Computed values

r2SCAN+rVV10 predicts that Rb3Ba2NpS6 (#12) has an electron density of states mass of 4.2 m_e, an effective density of conduction states at 300 K of 2.1e+20 per cm³, a distance to the next conduction band of its spin of 0.01 eV, a hole mass of 7.1 m_e, a hole density of states mass of 5.3 m_e and an effective density of valence states at 300 K of 3e+20 per cm³.
r2SCAN predicts that Sc5Ru4Ir (#123) has an electrons per atom (filled shells, Sc 3d) of 1.8, a band centre from the Fermi level (filled shells, Sc 3d) of -1.91 eV, an electrons per atom (filled shells, Ru 4d) of 7.6, a band centre from the Fermi level (filled shells, Ru 4d) of -1.65 eV, an electrons per atom (filled shells, Ir 5d) of 8.1 and a band centre from the Fermi level (filled shells, Ir 5d) of -2.61 eV.
r2SCAN predicts that K3SmGa3B12S12I (#182) has an electrons per atom (filled shells, B 2p) of 2.4, an electrons per atom (filled shells, S 3p) of 4.6, an electrons per atom (filled shells, I 5p) of 5.7 and a band centre from the valence band top (filled shells, I 5p) of -1.05 eV.
r2SCAN gives ZrIr5 (#65) a states at the Fermi level per eV per atom of its element (Zr 4d) of 0.34 and a states at the Fermi level per eV per atom of its element (Ir 5d) of 0.90.